An ordered monolayer of the amine C6H7N (R-NH2 → RNH2*, R = phenyl) on clean W(110) (molecular coverage 4.72 nm⁻², 2 per periodic cell) was studied in BEEF-vdW on rev-vdW-DF2 geometries (remark: this kind of calculation missed its lab check; such changes were mostly too negative), where its ΔΦ equals -2.43 eV.
An ordered monolayer of the phosphonic acid C18H39O3P (R-PO(OH)2 → RPO3* + H2, R = octadecyl) on clean Cu(111) (molecular coverage 5.21 nm⁻², 2 per periodic cell) was studied in BEEF-vdW on rev-vdW-DF2 geometries (remark: this kind of calculation missed its lab check; such changes were mostly too negative; includes a rearrangement of the surface), where its ΔΦ equals -0.36 eV.
An ordered monolayer of the alcohol C4H10O (R-OH → RO* + H*, R = butyl, H* on a surface anion) on pristine α-Al2O3(0001) (molecular coverage 3.41 nm⁻², 2 per periodic cell) was studied in optB88-vdW on rev-vdW-DF2 geometries (remark: this kind of calculation missed its lab check; such changes were mostly too negative; protons moved, so the layer isn't quite the equation's product; a surface atom has sunk, which raises the work function, and another form may be as low), where its surface-dipole contribution to the work function change on coating (vacuum-level step, no band bending) equals -0.34 eV.
An ordered monolayer of the alcohol C18H38O (R-OH → RO* + H*, R = octadecyl, H* on a surface anion) on bare monoclinic HfO2(-111) (2.29 molecules per nm², 1 per cell) was studied in optB88-vdW on rev-vdW-DF2 geometries (remark: this kind of calculation missed its lab check; such changes were mostly too negative), where its surface-dipole contribution to the work function change on coating (vacuum-level step, no band bending) equals -0.62 eV.
An ordered monolayer of the carboxylic acid C9H18O2 (R-COOH → RCOO* + ½ H2, R = octyl) on clean Ru(0001) (molecular coverage 3.97 nm⁻², 1 per periodic cell) was studied in r²SCAN+rVV10 on rev-vdW-DF2 geometries (remark: this kind of calculation missed its lab check; such changes were mostly too negative), where its ΔΦ equals -1.63 eV.
Within rev-vdW-DF2, an ordered monolayer of the alcohol C8H18O (R-OH → RO* + H*, R = octyl, H* on a surface anion) on clean Cu2O(111) surface (molecular coverage 3.23 nm⁻², 1 per periodic cell) (remark: this kind of calculation missed its lab check; such changes were mostly too negative; a non-stoichiometric surface may be more stable; protons moved, so the layer isn't quite the equation's product; includes a rearrangement of the surface) is found to have a surface-dipole contribution to the work function change on coating (vacuum-level step, no band bending) of -1.89 eV.
Within BEEF-vdW on rev-vdW-DF2 geometries, an ordered monolayer of the thiol C11H22S (R-SH → RS* + H*, R = undec-10-enyl, H* on a surface anion) on pristine anatase TiO2(101) (molecular coverage 2.58 nm⁻², 1 per periodic cell) (remark: this kind of calculation missed its lab check; such changes were mostly too negative; protons moved, so the layer isn't quite the equation's product) is found to have a surface-dipole contribution to the work function change on coating (vacuum-level step, no band bending) of -1.14 eV.
Within optB88-vdW on rev-vdW-DF2 geometries, an ordered monolayer of the carboxylic acid C5H10O2 (R-COOH → RCOO* + ½ H2, R = butyl) on clean Mo(110) (molecular coverage 4.77 nm⁻², 1 per periodic cell) (remark: this kind of calculation missed its lab check; such changes were mostly too negative; noisy by about 0.05 eV; a carboxylate has bent over, and binds through its carbon too) is found to have a ΔΦ of -0.84 eV.